{"compound": "reduced-density amorphous InGaZnO4 (ρ = 5.53 g cm⁻³)", "system": "Zn atom (neighbours O at 1.91, 1.99 and 2.06 Å; H at 1.63 Å; nearest metal Zn at 2.71 Å; 1.63 Å from the defect) at an O vacancy holding one H (charge -1; as H on metal; the missing O was bonded to 3 In and 1 Zn; nearest metals Zn at 2.1 Å, In at 2.3 Å, In at 2.5 Å, In at 2.5 Å and In at 2.8 Å)", "method": "r²SCAN ΔSCF", "remark": "not checked against measurements; a learned potential made the glass; it may ionize in a larger cell; metals trap two of the electrons, and in HSE06 such forms are almost never as stable as charge +1; without the cell's charged background, about 0.2 eV higher per unit of positive charge", "core-level Zn 2p binding-energy shift (relative to its element's mean in the defect-free film) [eV]": 0.27}
{"compound": "amorphous In-Ga-Zn oxide (In:Ga:Zn = 5:1:6)", "system": "Zn atom (neighbours O at 1.97, 2.00 and 2.08 Å; H at 1.66 Å; nearest metal Zn at 3.00 Å; 1.66 Å from the defect) at an O vacancy holding one H (charge -1; as H on metal; the missing O was bonded to 1 In, 1 Ga and 2 Zn; nearest metals Ga at 1.5 Å, Zn at 1.9 Å, In at 2.0 Å, Zn at 2.7 Å and Zn at 2.8 Å)", "method": "LAK ΔSCF on r²SCAN geometries", "remark": "not checked against measurements; a learned potential made the glass; it may ionize in a larger cell; metals trap two of the electrons, and in HSE06 such forms are almost never as stable as charge +1; without the cell's charged background, about 0.2 eV higher per unit of positive charge", "core-level Zn 2p binding-energy shift (relative to its element's mean in the defect-free film) [eV]": 0.08}
{"compound": "amorphous Ga-Zn oxide (Ga:Zn = 1:2)", "system": "Zn atom (neighbours O at 1.90, 1.99 and 2.00 Å; H at 1.68 Å; nearest metal Zn at 2.56 Å; 1.68 Å from the defect) at interstitial H (charge -1; as H on metal; nearest metals Zn at 1.7 Å, Zn at 1.7 Å, Zn at 2.6 Å, Ga at 2.7 Å and Zn at 2.7 Å)", "method": "LAK ΔSCF on r²SCAN geometries", "remark": "not checked against measurements; a learned potential made the glass; usually not the lowest form at this charge; without the cell's charged background, about 0.2 eV higher per unit of positive charge", "core-level Zn 2p binding-energy shift (relative to its element's mean in the defect-free film) [eV]": 0.04}
{"compound": "non-crystalline Ga-Zn oxide of metal composition Ga:Zn = 5:1", "system": "Zn atom (with a share of the trapped electrons; neighbours O at 2.00, 2.08 and 2.18 Å; nearest metal Ga at 2.51 Å; 2.6 Å from the defect) at interstitial H (charge -1; as a hydroxyl; nearest metals Ga at 2.4 Å, Ga at 2.6 Å, Zn at 2.6 Å, Ga at 2.7 Å and Zn at 2.9 Å)", "method": "HSE06 ΔSCF on r²SCAN geometries", "remark": "not checked against measurements; a learned potential made the glass; metals trap two of the electrons; includes a lasting rearrangement of the glass; without the cell's charged background, about 0.2 eV higher per unit of positive charge", "core-level Zn 2p binding-energy shift (relative to its element's mean in the defect-free film) [eV]": 0.74}
{"compound": "non-crystalline Ga-Zn oxide of metal composition Ga:Zn = 1:5", "system": "Zn atom (neighbours O at 1.96, 1.97, 2.00 and 2.07 Å; nearest metal Zn at 2.67 Å; 2.36 Å from the defect) at interstitial H (charge +1; as a hydroxyl; nearest metals Zn at 2.4 Å, Zn at 2.4 Å, Zn at 2.5 Å, Zn at 2.5 Å and Zn at 2.7 Å)", "method": "r²SCAN ΔSCF", "remark": "not checked against measurements; a learned potential made the glass; without the cell's charged background, about 0.2 eV higher per unit of positive charge", "core-level Zn 2p binding-energy shift (relative to its element's mean in the defect-free film) [eV]": 0.07}